Calculated properties

DFT-PBE run on Ge6Si (C2/m), neutral Ge monovacancy (site 5 of 6), 42-atom supercell finished: mean outward displacement of first-shell atoms from the defect site = -0.323 angstrom, max. displacement of host atoms = 0.392 angstrom
DFT-PBEsol run on ordered Hf0.5Zr2.5N4 (R-3m) finished: hole effective mass (harmonic mean over directions) = 0.614 m_e, ΔE_mix vs. Fd-3m Hf3N4 and Fd-3m Zr3N4 = -2.952 meV atom⁻¹
SevenNet-0 (machine-learned potential) run on CoB (Pnma), (100) surface, 5.2 Å film finished: E_surf = 2.73 J/m²
SevenNet-0 (machine-learned potential) run on Si, Sb at a substitutional site, sublattice concentration 1/54 finished: substitutional energy = 0.35 eV
HSE06@PBE run on thortveitite-type Cd2As2O7 (C2/m), (110) surface, 16.7 Å film finished: VBM depth below vacuum = 8.55 eV
MACE-MPA-0 (machine-learned potential) run on RuNiSi4(101) (P4/mmm), 12.8 Å thick film finished: E_surf = 1.05 J/m²
PET-OMat-S (machine-learned potential) run on ordered RuGe0.5Si0.5 (P21) finished: G_VRH = 78.10 GPa, Hill Young's modulus EH = 204.5 GPa, polycrystalline Poisson's ratio ν (Hill average) = 0.309, polycrystalline P-wave velocity = 5.602 km/s, transverse elastic wave velocity in the polycrystal = 2.944 km/s, Debye temperature ΘD from the average sound velocity = 407.1 K
PBE+D3 run on CdTe(110), 14.0 Å thick film (remark: doubtful: it includes the strain energy of another functional's geometry) finished: E_surf = 0.34 J/m²
DFT-PBEsol run on ordered Cd0.5Hg0.5S(11-20) (R3m), 8.3 Å thick film finished: calculated smallest valence-to-conduction band gap at the same k-point = 1.101 eV
DFT-PBEsol run on ZrBeSi (P63/mmc), neutral Si monovacancy, 24 atoms per supercell, pure elements as reference (remark: doubtful) finished: formation energy E_f = 3.73 eV
r2SCAN+D3(BJ)-ATM run on Sn3ZnO4 (P-1), neutral Sn vacancy (site 3 of 3), 32-atom cell, from the pure elements finished: formation energy E_f = 2.39 eV
DFT-r2SCAN run on NaAu3 (Fm-3m) finished: volumetric mass density = 13.99 g/cm³, average nearest-neighbor distance = 2.871 angstrom, a-axis lattice constant = 6.631 angstrom, average distance d_avg from Au to the 8 nearest atoms = 2.871 angstrom, average distance d_avg from Na to the 8 nearest atoms = 2.871 angstrom
DFT-r2SCAN run on Zr2SiGeO8 (I-4) finished: average volume per atom = 10.2 Å3/atom
PBE+D3(BJ) run on Bi2AlGaO6 (R3) finished: hole effective mass (harmonic mean over directions) = 1.637 m_e
DFT (LDA) run on Hf2TiCN2 (P3m1) finished: density of states N(E) averaged over approximately EF ± 0.4 eV = 0.290 states/eV per atom
DFT-PBEsol run on CdSnSb2 (P3m1), neutral Sb monovacancy (next to 3 Cd and 1 Sn), 36-atom supercell finished: mean outward displacement of first-shell atoms from the defect site = 0.049 angstrom, max. displacement of host atoms = 0.612 angstrom
DFT-PBE run on antifluorite Li2S(110) (Fm-3m), 10.1 Å thick film finished: VBM depth below vacuum = 5.44 eV
DFT-PBE run on TaNb5O15 (P1) (remark: doubtful: it includes the strain energy of another functional's geometry) finished: E_form = -2.60 eV/atom
GFN1-xTB (tight binding) run on Ge3Si7 (Imm2) finished: K0 = 81 GPa
DFT-PBE run on TaNbCo6 (P4/mmm), Zr substituting for Ta, 1 in 4 finished: a-axis lattice constant = 3.641 angstrom, c lattice constant = 7.280 angstrom, mean distance between the dopant and its 12 nearest neighbours = 2.612 angstrom, ΔV_atom/V_atom = 0.795 %
MACE-MPA-0 (machine-learned potential) run on SnSi5C6 (P31m), neutral interstitial H atom, 36 atoms per supercell, pure elements as reference finished: formation energy E_f = 1.52 eV
DFT-r2SCAN run on NiGe, (001)-cut slab, thickness ~9 Å, Si replacing the outermost Ge atoms finished: WF = 4.43 eV
DFT-r2SCAN run on Cu2Sb-type Mn2As(001), 12.6 Å thick film finished: net spin moment = 2.12 Bohr magnetons per atom
DFT-PBEsol run on ordered Ga0.5Al0.5Bi(11-20) (P3m1), 8.9 Å thick film finished: average nearest-neighbor distance = 2.722 angstrom, film thickness (nucleus to nucleus) = 7.309 angstrom, shortest interatomic distance = 2.701 angstrom